{"compound": "AuAg₅Zn₆", "space_group": "Cmmm", "system": "Ga_Zn defect (next to 6 Ag and 2 Au), 1 in 18", "method": "r2SCAN meta-GGA", "mean dopant–neighbour distance over the 8 closest atoms [Å]": 2.753, "relative change in volume per atom [%]": 0.379}
{"compound": "CaGe2O5", "space_group": "P-1", "system": "Nb substituting for Ca, 25% Nb", "method": "r2SCAN meta-GGA", "remark": "doubtful: the result may have an error that comes from the set-up or the analysis", "mean dopant–neighbour distance over the 8 closest atoms [Å]": 2.398}
{"compound": "La₄CuO₇", "space_group": "C2/m", "system": "Hf_La defect (8-fold site), 8.33% Hf", "method": "r2SCAN meta-GGA", "remark": "doubtful: the result may have an error that comes from the set-up or the analysis", "mean dopant–neighbour distance over the 8 closest atoms [Å]": 2.561}
{"compound": "SrCa₃Mg", "space_group": "Pm3̄m", "system": "In_Mg defect, 1 in 6", "method": "r2SCAN meta-GGA", "mean dopant–neighbour distance over the 8 closest atoms [Å]": 3.437, "relative change in volume per atom [%]": -1.572}
{"compound": "Sc₆Ru₅Fe", "space_group": "C2/m", "system": "Os_Ru defect (site 1 of 3), 1 in 10", "method": "r2SCAN meta-GGA", "mean dopant–neighbour distance over the 8 closest atoms [Å]": 2.767, "relative change in volume per atom [%]": 0.097}
{"compound": "Cu₆ZnO₈", "space_group": "Fm3̄m", "system": "Mn_Zn defect, 1 in 4", "method": "r2SCAN meta-GGA", "mean dopant–neighbour distance over the 8 closest atoms [Å]": 2.165}
{"compound": "PdAl₂", "space_group": "Fm3̄m", "system": "Ca_Pd defect, 5% Ca", "method": "r2SCAN meta-GGA", "mean dopant–neighbour distance over the 8 closest atoms [Å]": 3.260, "relative change in volume per atom [%]": 0.449}
{"compound": "monoclinic lanthanum tantalate", "system": "Cd_La defect, 1 in 4", "method": "r2SCAN meta-GGA", "remark": "doubtful: the result may have an error that comes from the set-up or the analysis", "mean dopant–neighbour distance over the 8 closest atoms [Å]": 2.537}
{"compound": "calcium tungsten oxide", "space_group": "C2/c", "system": "Lu_Ca defect, 1 in 4", "method": "r2SCAN meta-GGA", "mean dopant–neighbour distance over the 8 closest atoms [Å]": 2.330}
{"compound": "KBaSb", "space_group": "F4̄3m", "system": "Te_Sb defect, 1 in 8", "method": "r2SCAN meta-GGA", "remark": "doubtful: the k-mesh, or the interpolation on it, may be too coarse", "mean dopant–neighbour distance over the 8 closest atoms [Å]": 3.641, "relative change in volume per atom [%]": 0.028}
{"compound": "zircon-type scandium vanadate", "space_group": "I4₁/amd", "system": "W_Sc defect, 1 in 6", "method": "r2SCAN meta-GGA", "remark": "doubtful: the result may have an error that comes from the set-up or the analysis", "mean dopant–neighbour distance over the 8 closest atoms [Å]": 2.174}
{"compound": "La₂Cu₂O₅", "space_group": "P4₂/m", "system": "Hf_La defect, 1 in 8", "method": "r2SCAN meta-GGA", "remark": "doubtful: a label or description may not fit the structure that was computed", "mean dopant–neighbour distance over the 8 closest atoms [Å]": 2.353}
{"compound": "hafnium trisulfide", "space_group": "P2₁/m", "system": "Mg_Hf defect, 25% Mg", "method": "HSE06+D3", "remark": "doubtful: the cells may be in different spin or electronic states, so their differences needn't come from the stated change", "mean dopant–neighbour distance over the 8 closest atoms [Å]": 2.855, "relative change in volume per atom [%]": 4.647}
{"compound": "Heusler Co₂FeSi", "system": "Re_Si defect, 1 in 8", "method": "GGA-PBEsol", "mean dopant–neighbour distance over the 8 closest atoms [Å]": 2.518, "relative change in volume per atom [%]": 0.614}
{"compound": "pseudowollastonite-type strontium metasilicate", "system": "In_Sr defect (site 2 of 2), 1 in 6", "method": "HSE06 hybrid DFT", "remark": "doubtful: the result may have an error that comes from the set-up or the analysis", "mean dopant–neighbour distance over the 8 closest atoms [Å]": 2.713}
{"compound": "Zr2CrZn", "space_group": "P4/mmm", "system": "Ti substituting for Cr, 1 in 8", "method": "r2SCAN meta-GGA", "remark": "doubtful: the cells may be in different spin or electronic states, so their differences needn't come from the stated change", "mean dopant–neighbour distance over the 8 closest atoms [Å]": 2.951}
{"compound": "Pd₄Si", "space_group": "Fdd2", "system": "Ge_Si defect, 25% Ge", "method": "r2SCAN meta-GGA", "mean dopant–neighbour distance over the 8 closest atoms [Å]": 2.579, "relative change in volume per atom [%]": -0.819}
{"compound": "orthorhombic yttrium nickelate perovskite", "system": "Cr_Y defect, 1 in 8", "method": "r2SCAN meta-GGA", "remark": "doubtful: the result may have an error that comes from the set-up or the analysis", "mean dopant–neighbour distance over the 8 closest atoms [Å]": 2.248}
{"compound": "Ca₈As₅S", "space_group": "I4̄", "system": "Sn_As defect (site 2 of 2), 1 in 10", "method": "r2SCAN meta-GGA", "remark": "doubtful: the cells may differ in a second way, such as a distortion that only some of them made, so their differences needn't come from the stated change", "mean dopant–neighbour distance over the 8 closest atoms [Å]": 3.191}
{"compound": "fluorite-type nickel disilicide", "system": "Na_Ni defect, 1 in 8", "method": "r2SCAN meta-GGA", "mean dopant–neighbour distance over the 8 closest atoms [Å]": 2.598, "relative change in volume per atom [%]": 5.687}
{"compound": "Sr₅BiAs₂", "space_group": "Fmmm", "system": "Zn_As defect, 1 in 8", "method": "r2SCAN meta-GGA", "remark": "doubtful: the result may have an error that comes from the set-up or the analysis", "mean dopant–neighbour distance over the 8 closest atoms [Å]": 3.271}
{"compound": "scheelite-type zirconium germanate", "system": "Rh_Zr defect, 1 in 8", "method": "r2SCAN meta-GGA", "remark": "doubtful: the cells may differ in a second way, such as a distortion that only some of them made, so their differences needn't come from the stated change", "mean dopant–neighbour distance over the 8 closest atoms [Å]": 2.241}